Compound & Space group & System & Functional & Result \\
\hline
Ti2NSb & P63/mmc & - & DFT (PBEsol) & formation energy -1.20 eV/atom \\
tetragonal Pd5Sc4Y & P4/mmm, tetragonal & (110) surface, 4.7 Å thick film & r2SCAN meta-GGA & density of states within about 0.2 eV of the Fermi level 0.783 states/eV per atom \\
monoclinic WCa2SeO8 & P2/c, monoclinic & - & DFT (PBEsol) & hole mass (harmonic mean over directions) 2.274 m_e \\
trigonal AlGaPSb & P3m1, trigonal & neutral antisite Sb on the P sublattice (site 1 of 3), 48-site supercell & CAM-B3LYP & calculated widest gap near the Fermi level 2.739 eV; calculated gap between filled and empty levels 2.739 eV \\
SrPd2In & P63/mmc & (10-10) surface, 4.0 Å film & HSE06 hybrid DFT & calculated band gap 0.00 eV \\
monoclinic Be2MgTe3 & Cc, monoclinic & - & r2SCAN+D3(BJ) & mean electron effective mass 0.36 m_e \\
monoclinic Sc6As2S & C2/m, monoclinic & - & PET-OMAD-S (machine-learned potential) & lowest optical phonon at the zone centre (negative if imaginary) 94.44 cm⁻¹ \\
trigonal FeAcNaH6 & P3m1, trigonal & neutral H self-interstitial, 27-site supercell & HSE06 hybrid DFT & calculated widest gap near the Fermi level 2.100 eV; calculated gap between filled and empty levels 0.000 eV; net spin moment of the cell 1 μB; largest spin moment on one atom 0.427 μB \\